At the r2SCAN-D4/SMD//B3LYP-D4 level, the aqueous cleavage of the Ti-O bond of Ti(OH)2F-OTi(OH)3 (a cluster model of TiO2) by H2O2 (keeping its O-O bond) (3 further explicit waters, etchant at 1 mol/L, a path on which the metal first binds the new group) (remark: this method missed its lab check; includes the metal's uptake of water; the metal may hold too few waters; forms with a further bridge, which can be much lower, were left out) shows a TS4 Gibbs energy ΔG referenced to the separate reactants at 25 °C (transfer of hydrogen) of -31.8 kJ/mol, a Gibbs energy of the fourth intermediate relative to the separated reactants (with the bond whole and a new group other than water on the metal, 25 °C) of -53.7 kJ/mol, a ΔG of TS5 (Ti–O cleavage) vs. separated reactants at 25 °C of -26.9 kJ/mol and a Gibbs free energy of the product complex relative to the separated reactants at 25 °C of -36.7 kJ/mol. According to r2SCAN+rVV10, the reaction Si-O + HF → Si-F + H-O of one molecule with one Si-O bond in amorphous Si4O5N2 (at one 1.59 Å bond picked as typical, with the attacked Si bonded to 4 O, and the leaving O to 2 Si at an angle of 128° to the bond) (remark: barely checked against measurements; a learned potential made the glass; probably about 0.2 eV too low, to judge by coupled cluster on molecules; the attacked bond doesn't fully break; a higher saddle may lie on the way) has a transition-state energy relative to the gas-phase molecule and pristine glass of 1.10 eV and an Ea (from the molecule's lowest state next to the bond) of 1.53 eV. According to PBEsol, a freestanding (100) thin film (t = 2.94 nm) of cubic Pt (space group Fm-3m, #225) (15 monolayers, 300 K, transport along [011]) (remark: not checked against measurements) has a width-normalized ballistic conductance at ΔEF = -0.2 eV of 67.7 G₀/nm, a width-normalized ballistic conductance at ΔEF = -0.1 eV of 67.7 G₀/nm, a width-normalized ballistic conductance at ΔEF = +0.1 eV of 56.7 G₀/nm and a width-normalized ballistic conductance at ΔEF = +0.2 eV of 50.5 G₀/nm. According to r²SCAN, GaN (space group P63mc) (wurtzite structure, under a constant hydrostatic pressure of 8 GPa, in shear on (0001) along [1-100], other stresses relaxed, stress and strain counted from the hydrostatic state) has a d_min(Ga–N) at peak stress (neighbor pairs of the unstrained lattice) of 1.89 angstrom and a longest Ga-N distance at maximum stress among pairs that are neighbours in the undeformed lattice of 2.03 angstrom.